With DD-r2SCANH with spin-orbit coupling, we obtain for Zn4TeSe3 (P-43m) a calculated bandgap of 2.28 eV.

Calculations on PdPt6Sb (No. 225) with DFT (r2SCAN) yield a calculated bandgap of 0.00 eV.

Calculations on NaCl-type cesium iodide with r2SCAN+rVV10 yield a calculated bandgap of 4.45 eV. As measured, CsI (phase not stated) has a band gap of 6.2 eV (Tl-activated, approximate).

Calculations on SrCaSiO4 (Pnma) with hybrid DFT (HSE06) yield a calculated bandgap of 5.74 eV.

With r2SCAN+rVV10, we obtain for Cs2Ga3(As3O10)(AsO4)2 (No. 15) a calculated bandgap of 3.55 eV.

With r2SCANh, we obtain for ordered Sn0.9375Ge0.0625S2 (No. 166) a calculated bandgap of 1.99 eV.

With an optimally tuned hybrid with spin-orbit coupling, we obtain for RbSnS4 (No. 14) a calculated bandgap of 2.93 eV. As measured, RbSnS4 (phase not stated) has a band gap of 2.16 eV.

With hybrid DFT (HSE06), we obtain for ZnIn2TeS3 (No. 156) a calculated bandgap of 0.00 eV.